DFT results

Cu2NiO3 [Pmmn] (temperature: 300, grain: 1) was studied in Boltzmann equation in r2SCAN+U (remark: without scattering by spins), where its orientation-averaged phonon thermal conductivity at T = 300 K from r²SCAN+U Boltzmann transport calculations equals 20.42 W/m-K, its lattice thermal conductivity along the least conductive direction at 300 K (BTE, r2SCAN+U) equals 15.62 W/m-K, its r2SCAN+U Boltzmann-transport phonon thermal conductivity anisotropy factor (highest/lowest direction) at T = 300 K equals 1.63 and its direction-averaged κ_L for 1 nm grains at 300 K from the r²SCAN+U phonon BTE equals 1.59 W/m-K.
Bi2MnSe4 [#12] was studied in r2SCAN, where its mean atomic volume equals 27.2 Å³/atom.
Within r2SCAN, SnPN3 [#4] is found to have a volumetric mass density of 4.69 g cm⁻³, an E_compound − E_competing phases of 202 meV per atom and a cohesive energy of 4.33 eV atom⁻¹.
Cd3Ti2O7 [#36] was studied in r2SCAN, where its volumetric mass density equals 6.46 g cm⁻³, its E_compound − E_competing phases equals 39 meV per atom and its cohesive energy equals 5.00 eV atom⁻¹.
Within r2SCAN, HfZrP [#62] is found to have a magnetic moment of 0.00 μB/atom.
Within r2SCAN, K5Na3Nb5W3O24 [#1] is found to have a spin polarization of the current (negative for minority spin) of 3 %, a minimum plasma energy ħω_p over all directions of 3.34 eV, a maximum plasma frequency over all directions of 3.47 eV, a ρλ product of 26.0 10⁻¹⁶ Ω m², a best-axis ρλ product of 24.4 10⁻¹⁶ Ω m² and a highest ρλ among the transport axes of 26.9 10⁻¹⁶ Ω m².
Within r2SCAN+rVV10, the (11-21) surface of SrPd5 [P6/mmm] is found to have an E_surf of 1.61 J/m2.
MgSc2S4 [#227] (temperature: 300) was studied in Boltzmann equation in r2SCAN+rVV10, where its average lattice thermal conductivity at 300 K (r2SCAN+rVV10) equals 10.44 W/m-K, its lowest principal lattice thermal conductivity at 300 K from the phonon Boltzmann equation with r2SCAN force constants equals 10.44 W/m-K, its κ_L anisotropy (max/min) at 300 K from the r²SCAN phonon BTE equals 1.00, its mean relative phonon linewidth at 300 K (BTE, r2SCAN) equals 1.08 % and its proportion of κ_L due to wave-like phonon tunnelling at 300 K (Boltzmann equation, r2SCAN) equals 4.51 %.